When ZrW2TiSi4 in Pmm2 ((100) plane strained biaxially by +1%) is calculated with LDA, the lattice constant a is 2.946 Å, the lattice constant b is 8.036 Å, the lattice constant c is 5.179 Å, the density is 8.386 g/cm³, the mean distance to the nearest neighbour is 2.586 Å and the shortest distance from Zr to its first shell of neighbours is 2.737 Å.
We ran PBE on LaYCr2O6 in R3 (at 7.5 GPa) and found that its lattice constant a is 5.446 Å, its lattice constant c is 12.97 Å, its density is 6.395 g/cm³, its mean distance to the nearest neighbour is 2.021 Å, its shortest distance from Y to its first shell of neighbours is 2.239 Å and its longest distance from Y to its first shell of neighbours is 2.500 Å.
We ran PBE on Ca2SnZrO6 in Fm-3m (lattice fixed to that of Pb2SnZrO6) and found that its computed smallest direct gap is 3.342 eV.
When Sn4Se5S3 in Cm (Cm chemical order, 58% hetero-pairs) is calculated with PBE0@PBE, the computed band gap is 1.97 eV.
When CSi3 in P3m1 (+1% uniaxial strain along [0001]) is calculated with PET-OMAD-S (machine-learned potential) (remark: without LO-TO splitting), the highest zone-center phonon frequency is 682 cm⁻¹.
We ran MACE-MPA-0 (machine-learned potential) on Mn2SbCl in P-6m2 and found that its volume is 21.7 Å³ per atom.
When Sr2RuSnO6 in I4/m is calculated with r2SCAN, the largest spin moment on one atom is 1.500 μB.
When pyrite-type CdSe2 in Pa-3 is calculated with PBE, the volume is 25.6 Å³ per atom.
When Pb2HfTiO6 in P4mm is calculated with PBEsol+U, the elastic Debye temperature is 317.9 K.
When PdPt2Ni in Pmmm (-2.4% uniaxial strain parallel to [010]) is calculated with PET-OMat-S (machine-learned potential), the energy relative to the unstrained cell is 2.492 meV/atom and the uniaxial stress, positive in tension is -2.198 GPa.
We ran MACE-MPA-0+D3(BJ) (machine-learned potential) on Sc2InAlO6 in R3 and found that its elastic constant C44 is 84.86 GPa, its Poisson's ratio (Hill average) is 0.299, its longitudinal speed of sound in a polycrystal is 7.796 km/s, its transverse speed of sound in a polycrystal is 4.172 km/s and its elastic Debye temperature is 620.5 K.
We ran PBE on ZrTi3Si8 in C222 ((001) plane strained biaxially by +1%) and found that its volume is 15.1 Å³ per atom.
We ran HSE06 on bazirite (barium zirconium silicate) ((0001) plane strained biaxially by -3%) and found that its computed band gap is 6.71 eV.
When InGa4P5 in R3m (at 1.5 GPa) is calculated with PBEsol (remark: doubtful), the mean electron effective mass is 0.20 electron masses.
When Pt5Ge2Si3 in P4/mmm is calculated with SevenNet-0 (machine-learned potential) (remark: doubtful: it relaxed to a cell whose proportions differ from the given one's by over 8%), the formation energy is -0.35 eV per atom.
We ran LDA on Hg2PBr in R3m ((0001) plane strained biaxially by +3%) and found that its volume is 28.7 Å³ per atom.
When ε-cobalt monosilicide ((001) plane strained biaxially by -1%) is calculated with PET-MAD-S 1.6 (machine-learned potential), the volume is 10.4 Å³ per atom.
When AlB2-type zirconium diboride in P6/mmm (+3.6% uniaxial strain parallel to [11-20]) is calculated with r2SCAN, the lowest optical phonon at the zone centre (negative if imaginary) is 429.1 cm⁻¹.
We ran mBJ on Y2Hf2O5Se2 in I4/mmm (at 4 GPa) and found that its mean electron effective mass is 0.58 electron masses.
We ran PBE+D3(BJ) on SnBi2P2I2 in R3m and found that its lattice constant a is 3.950 Å, its lattice constant c is 44.36 Å, its density is 7.085 g/cm³, its mean distance to the nearest neighbour is 2.926 Å, its shortest distance from Bi to its first shell of neighbours is 2.703 Å and its longest distance from Bi to its first shell of neighbours is 3.347 Å.
We ran r2SCAN on Ga4PSb3 in Pmm2 and found that its computed smallest direct gap is 0.329 eV.
When cubic perovskite strontium cobaltite in Pm-3m (+2% biaxial strain in (111), no Poisson relaxation) is calculated with SevenNet-l3i5 (machine-learned potential), the energy relative to the unstrained cell is 7.990 meV/atom and the mean in-plane stress, positive in tension is 5.545 GPa.
We ran PBE on Mn2PAs in Pmn21 (-1.5% biaxial strain in the (001) plane) (remark: doubtful: the average over energy may be far from the value at the Fermi level itself, and can even change the other way) and found that its density of states within about 0.2 eV of the Fermi level is 0.506 states/eV per atom.
We ran PET-OMAD-S (machine-learned potential) on Mo3InTe3 in P6_3/m (remark: without LO-TO splitting) and found that its highest zone-center phonon frequency is 268 cm⁻¹.